DFT results

Formula & Symmetry & Method & Hole effective mass (harmonic mean over directions) [m₀] \\
\hline
Cd2InPN4 & Pmn21, #31 & EV93 & 1.130 \\
Sc2BiAsO6 & R3m & r2SCAN & 1.823 \\